When RbBaBr$_{3}$ (Pnma) is calculated with r²SCAN+rVV10, the avg. Bader vol. (Rb) is 28.5 Å^3, the avg. Bader vol. (Ba) is 27.8 Å^3 and the avg. Bader vol. (Br) is 42.9 Å^3.